When orthorhombic MgB7 (011) covered by tetragonal Sn (101) is calculated with r2SCAN+rVV10 (remark: this method failed a lab check: work of separation), the interfacial work of separation is 1.94 J/m2.
When tetragonal Rh4Co4Si (I4/mmm) is calculated with DFT-r2SCAN, the atomic volume is 13 A^3/atom.
We ran r2SCAN+rVV10 with HSE06 band edges on orthorhombic K2Se3 (100) on top of cubic Si (110), fit 3 and found that its Ev(K2Se3) - Ev(Si) is 0.189 eV and its Ec(K2Se3) - Ec(Si) is 0.557 eV.
When orthorhombic PbO (100) covered by hexagonal TaB2 (0001) is calculated with r2SCAN+rVV10, the minimum atom–atom distance between film and substrate is 1.88 Å and the dipole potential step across the interface is 1.76 eV.
When the interface of GaAs with Al0.3125Ga0.6875As0.8125P0.1875 on GaAs(001) is calculated with HSE06+SOC, the Ec(Al0.3125Ga0.6875As0.8125P0.1875) - Ec(GaAs) is 0.322 eV, the Ev(GaAs) - Ev(Al0.3125Ga0.6875As0.8125P0.1875) is 0.238 eV, the calculated Eg(GaAs) is 1.30 eV and the calculated Eg(Al0.3125Ga0.6875As0.8125P0.1875) is 1.86 eV.
We ran DFT-r2SCAN on Nb3Pb in contact with a-HfSiO4 (remark: a learned potential made the glass; this method failed a lab check: effective work function on HfO₂) and found that its Φm,eff is 4.46 eV.
When orthorhombic YF3 (010) on top of cubic Mg3NF3 (100) is calculated with r2SCAN+rVV10 with HSE06 band edges, the Ev(YF3) - Ev(Mg3NF3) is -4.96 eV and the Ec(YF3) - Ec(Mg3NF3) is -0.131 eV.
We ran r2SCAN+rVV10 on body-centered cubic Ag3PO4 (100) covered by cubic Ir (100) and found that its minimum atom–atom distance between film and substrate is 2.09 Å and its dipole potential step across the interface is 0.467 eV.
When monoclinic HfO2 (11-1) covered by TaN (10-10) (P-6m2) is calculated with r2SCAN+rVV10 (remark: this method failed a lab check: work of separation), the interfacial work of separation is 1.24 J/m2.
When Pm-3m FeCo(110) on F-43m SiGe(110) is calculated with r2SCAN+rVV10, the minimum atom–atom distance between film and substrate is 2.25 Å and the dipole potential step across the interface is 0.381 eV.
We ran r2SCAN+rVV10 on tetragonal ThOS (001) covered by face-centered cubic Pt (100) and found that its minimum atom–atom distance between film and substrate is 2.35 Å and its dipole potential step across the interface is 0.784 eV.
When tetragonal PdSe (001) on top of tetragonal InGaP2 (100) [zincblende (110)] is calculated with r2SCAN+rVV10 with HSE06 band edges, the Ev(PdSe) - Ev(InGaP2) is -0.257 eV and the Ec(PdSe) - Ec(InGaP2) is -1.13 eV.
We ran r2SCAN+rVV10 with HSE06 band edges on trigonal SrGeTeO6 (0001) on top of rhombohedral CaPtF6 (01-12) and found that its Ev(SrGeTeO6) - Ev(CaPtF6) is 2.76 eV and its Ec(SrGeTeO6) - Ec(CaPtF6) is 3.36 eV.
We ran r2SCAN+rVV10 on fcc Co (100) covered by monoclinic Sr2Ru3O10 (10-1) and found that its interfacial work of separation is 3.33 J/m2, its minimum atom–atom distance between film and substrate is 1.87 Å and its ΔΦ (Sr2Ru3O10 relative to Co) is 0.876 eV.
When the interface of Hg0.625Zn0.375S with Cd0.25Mg0.75S on GaAs(001) is calculated with HSE06+SOC, the Ec(Cd0.25Mg0.75S) - Ec(Hg0.625Zn0.375S) is 1.50 eV, the Ev(Hg0.625Zn0.375S) - Ev(Cd0.25Mg0.75S) is 0.986 eV, the calculated Eg(Hg0.625Zn0.375S) is 1.21 eV and the calculated Eg(Cd0.25Mg0.75S) is 3.71 eV.
When Au on InAlAs2(110) is calculated with r2SCAN with HSE06 band edges (remark: this method failed a lab check: a barrier's change between two contacts on one III–V crystal; this method failed a lab check: a barrier's change between two nitrides or other such compounds on Si or Ge), the Schottky barrier to the conduction band is 0.758 eV and the Schottky barrier to the valence band is 0.602 eV.
When F-43m InP(111)B on R-3m Bi2Te2Se(0001) is calculated with r2SCAN+rVV10 with HSE06 band edges, the Ev(InP) - Ev(Bi2Te2Se) is 0.441 eV and the Ec(InP) - Ec(Bi2Te2Se) is 1.53 eV.
We ran r2SCAN+rVV10 on 6H SiC (10-10) covered by trigonal HfS2 (0001), fit 3 and found that its minimum atom–atom distance between film and substrate is 1.86 Å.
When Fm-3m YN(100) on I-42m Ag2BaGeS4(001) is calculated with r2SCAN+rVV10, the interfacial work of separation is 0.736 J/m2, the minimum atom–atom distance between film and substrate is 2.28 Å and the dipole potential step across the interface is -0.842 eV.
We ran DFT-r2SCAN on tetragonal BiPr2O2 (I4/mmm) (partner: Mg(0001), face: (0 0 1)) and found that its r²SCAN adhesion energy per unit area on magnesium (0001) is 1.25 J/m2 and its wetting ratio with the magnesium (0001) surface calculated using the r²SCAN meta-GGA is 1.027.
We ran DFT-HSE06 on orthorhombic YLaO3 (Ibca) and found that its calculated VBM–CBM gap is 5.2 eV.
When cubic Y2O3 (110) covered by cubic antiperovskite Na3OCl (110) is calculated with r2SCAN+rVV10, the interfacial work of separation is 1.26 J/m2, the minimum atom–atom distance between film and substrate is 2.07 Å and the dipole potential step across the interface is -2.18 eV.
When rhombohedral AgScO2 (0001) on top of tetragonal InGaP2 (112) [zincblende (110)] is calculated with r2SCAN+rVV10 with HSE06 band edges, the Ev(AgScO2) - Ev(InGaP2) is -0.539 eV and the Ec(AgScO2) - Ec(InGaP2) is 1.20 eV.
When rhombohedral RbHoS2 (10-14) covered by tetragonal SrGa4 (101) is calculated with r2SCAN+rVV10 (remark: this method failed a lab check: work of separation), the interfacial work of separation is 0.566 J/m2.
When PbI2 on GeSe is calculated with HSE06 with r2SCAN's spin-orbit shift, the calculated Eg(GeSe) is 1.82 eV and the calculated Eg(PbI2) is 2.54 eV.
When tetragonal Si3Ge (112) [diamond structure (110)] covered by orthorhombic BaB2Se6 (001) is calculated with r2SCAN+rVV10, the interfacial work of separation is 0.884 J/m2, the minimum atom–atom distance between film and substrate is 2.29 Å and the dipole potential step across the interface is 0.156 eV.
When orthorhombic InGaN2 (010) [wurtzite (10-10)] covered by face-centered cubic Pt (111) is calculated with r2SCAN+rVV10 (remark: this method failed a lab check: work of separation), the interfacial work of separation is 2.74 J/m2.
We ran DFT-r2SCAN on W3Al (Pm-3n) and found that its atomic volume is 15 A^3/atom.
When trigonal La2O3 (01-11) covered by cubic LaN (100) is calculated with r2SCAN+rVV10, the interfacial work of separation is 0.929 J/m2, the minimum atom–atom distance between film and substrate is 2.42 Å and the dipole potential step across the interface is 0.206 eV.
When the Sr-terminated SrZrO3 (101) (orthorhombic perovskite structure)/Ni (111) interface is calculated with r2SCAN+rVV10 (remark: this method failed a lab check: a work of adhesion's change between two substrates), the interfacial work of separation is 1.37 J/m2, the work of adhesion Wad (at most 2γ_metal) is 1.37 J/m2 and the wetting angle is 116 °.
When A15 W (110) covered by hexagonal NbN (10-10) is calculated with r2SCAN+rVV10, the interfacial work of separation is 3.94 J/m2, the minimum atom–atom distance between film and substrate is 1.95 Å and the ΔΦ (NbN relative to W) is 0.686 eV.
When cubic SiGe (110) covered by monoclinic Bi2Se3O10 (110) is calculated with r2SCAN+rVV10, the interfacial work of separation is 1.01 J/m2, the minimum atom–atom distance between film and substrate is 1.67 Å and the dipole potential step across the interface is -0.0872 eV.